At the RPBE on r²SCAN geometries level, Au on Mo's site in amorphous Mo2C (mean over sites) (remark: not checked against measurements; a learned potential made the glass; some hops end in hardly any well; some hops differ from the host atom's; sites were chosen for an easy hop of the host's atom) shows an activation energy of the vacancy hop relative to Mo's own (barrier difference less binding) of -1.15 eV.